Simulation summary

BeH2 in P42/mnm; r2SCAN; ε$_{∞}$ (r2SCAN) 5.55